Li2AgBi (Pnma) | r2SCAN+D4 | G: 24 GPa | E: 59 GPa
Sr2Ga2SiO7 (P21, #4) | G₀W₀@r2SCAN | smallest vertical quasi-particle gap at the G₀W₀ level with an r²SCAN reference: 6.52 eV | ΔE_g (direct minus fundamental, G0W0 from r²SCAN): 0.17 eV
BiRuO3(OH)2 (Cc, #9) | r²SCAN | bulk elastic modulus: 69 GPa
NiSi2Sb (P21/m, #11) | r2SCAN+rVV10 | ρ_calc: 5.54 g/cm^3 | ΔE vs. competing phases: 48 meV per atom | cohesive energy per atom: 4.56 eV per atom | density of states at the Fermi energy: 0.26 per eV per atom
La20Mn8AgC12Sb7 (Fm-3m), double counting: fixed, bands: pbesol, kelvin: 600 | PBEsol+DMFT at 600 K with a fixed double counting, paramagnetic | paramagnetic DMFT band gap: 0.0 eV | mass renormalisation factor within DMFT: 2.02 | γ per formula unit (DMFT): 220.5 mJ/(mol K²) | largest screened local moment along one axis from paramagnetic DMFT: 1.18 μ_B | maximum instantaneous local moment along a single axis (DMFT): 2.23 μ_B
Rb3Nb2S11 (P21/c, #14) | HSEsol | net magnetization: 0.00 μB/atom
SrCd2O3 (P-3m1) | AFQMC on the volume (with the RPA's size correction) | AFQMC equilibrium volume: 14.06 Å3/atom | ΔV/V (AFQMC − DFT): -1.1 % | bulk modulus from auxiliary-field quantum Monte Carlo: 140 GPa
CoPd2ZrO6 (P2/m, #10) | r2SCAN+U | formation energy from the elements: -1.63 eV per atom
stannite-type Cu2HgSiTe4 | r2SCAN+rVV10 | net magnetization: 0.00 μB/atom
ReCoCu2AuGe (Cm, #8) | r²SCAN | ρ_calc: 12.87 g/cm^3 | ΔE vs. competing phases: 78 meV per atom | cohesive energy per atom: 4.54 eV per atom | density of states at the Fermi energy: 0.38 per eV per atom
InZr2SiN5 (P4/ncc, #130) | r²SCAN | net magnetization: 0.00 μB/atom
Th2Tc3Co (C2/m) | r²SCAN | net magnetization: 0.00 μB/atom
Ca38Mn7Bi15N15 (P4/mmm, #123) | r2SCAN+rVV10 | formation energy from the elements: -1.12 eV per atom
LaZr3N5 (Cm, #8) | r²SCAN | net magnetization: 0.00 μB/atom
Na2Bi3Sc2TiOs3O18 (P3, #143) | HSE06 | formation energy from the elements: -1.77 eV per atom
Ca4As6O19 (I23, #197) | HSEsol | net magnetization: 0.00 μB/atom